Computed values

CH₂CO on the (110) surface of molybdenum / optB88-vdW//rev-vdW-DF2 (remark: the same calculation in rev-vdW-DF2 missed its lab check on binding energies) / G_ads (harmonic), 10 Pa, 200 °C: -1.44 eV / G_ads (harmonic), 10 Pa, 300 °C: -1.16 eV / G_ads (harmonic), 10 Pa, 400 °C: -0.89 eV
CH₃C(O)CHO on the (111) surface of copper / rev-vdW-DF2 (remark: this method missed its lab check on binding energies) / G_ads (harmonic), 10 Pa, 200 °C: 0.31 eV / G_ads (harmonic), 10 Pa, 300 °C: 0.60 eV / G_ads (harmonic), 10 Pa, 400 °C: 0.89 eV
C2H6 adsorbed on Si-terminated tetragonal MoSi2(112) / rev-vdW-DF2 (remark: this method missed its lab check on binding energies) / G_ads (harmonic), 10 Pa, 200 °C: 0.72 eV / G_ads (harmonic), 10 Pa, 300 °C: 0.90 eV / G_ads (harmonic), 10 Pa, 400 °C: 1.08 eV
Al(Me-amd)(CH3)2 adsorbed on Ru(0001), Me-amd: N,N'-dimethylacetamidinate / optB88-vdW//rev-vdW-DF2 (remark: the same calculation in rev-vdW-DF2 missed its lab check on binding energies; a bond is so stretched that an adsorbate may be little more than its pieces; some starts fell apart, so it may be short-lived) / G_ads (harmonic), 10 Pa, 200 °C: -0.77 eV / G_ads (harmonic), 10 Pa, 300 °C: -0.41 eV / G_ads (harmonic), 10 Pa, 400 °C: -0.04 eV
SiCl₄/IrSi(011), Si-terminated, axes b < a < c / rev-vdW-DF2 (remark: this method missed its lab check on binding energies) / G_ads (harmonic), 10 Pa, 200 °C: 0.74 eV / G_ads (harmonic), 10 Pa, 300 °C: 0.97 eV / G_ads (harmonic), 10 Pa, 400 °C: 1.19 eV
AlH(N(CH₃)₂)2 adsorbate on the Al/Ni-terminated NiAl(110) slab / RPBE//rev-vdW-DF2 (remark: the same calculation in rev-vdW-DF2 missed its lab check on binding energies) / G_ads (harmonic), 10 Pa, 200 °C: 0.38 eV / G_ads (harmonic), 10 Pa, 300 °C: 0.69 eV / G_ads (harmonic), 10 Pa, 400 °C: 1.00 eV
CH₃NH₂ on Al/Rh-terminated RhAl(110) / optB88-vdW//rev-vdW-DF2 (remark: the same calculation in rev-vdW-DF2 missed its lab check on binding energies) / G_ads (harmonic), 10 Pa, 200 °C: 0.13 eV / G_ads (harmonic), 10 Pa, 300 °C: 0.38 eV / G_ads (harmonic), 10 Pa, 400 °C: 0.62 eV
CH₂NH on the (111) surface of nickel / rev-vdW-DF2 (remark: this method missed its lab check on binding energies) / G_ads (harmonic), 10 Pa, 200 °C: -0.05 eV / G_ads (harmonic), 10 Pa, 300 °C: 0.21 eV / G_ads (harmonic), 10 Pa, 400 °C: 0.48 eV
Al(C2H5)2(acac) adsorbed on Al-terminated RuAl(100), acac: acetylacetonate / optB88-vdW//rev-vdW-DF2 (remark: the same calculation in rev-vdW-DF2 missed its lab check on binding energies) / G_ads (harmonic), 10 Pa, 200 °C: -1.29 eV / G_ads (harmonic), 10 Pa, 300 °C: -0.94 eV / G_ads (harmonic), 10 Pa, 400 °C: -0.60 eV
MoO2Cl adsorbed on Si-terminated Mo3Si(110) / rev-vdW-DF2 (remark: this method missed its lab check on binding energies) / G_ads (harmonic), 10 Pa, 200 °C: -2.82 eV / G_ads (harmonic), 10 Pa, 300 °C: -2.52 eV / G_ads (harmonic), 10 Pa, 400 °C: -2.22 eV
SiF4 adsorbed on Ir(211) / r²SCAN+rVV10//rev-vdW-DF2 (remark: the same calculation in rev-vdW-DF2 missed its lab check on binding energies) / G_ads (harmonic), 10 Pa, 200 °C: 0.70 eV / G_ads (harmonic), 10 Pa, 300 °C: 0.90 eV / G_ads (harmonic), 10 Pa, 400 °C: 1.11 eV
SiH2Cl2 adsorbed on Si-terminated ZrSi2(021) (axes c < a < b) / r²SCAN+rVV10//rev-vdW-DF2 (remark: the same calculation in rev-vdW-DF2 missed its lab check on binding energies) / G_ads (harmonic), 10 Pa, 200 °C: 0.74 eV / G_ads (harmonic), 10 Pa, 300 °C: 0.98 eV / G_ads (harmonic), 10 Pa, 400 °C: 1.22 eV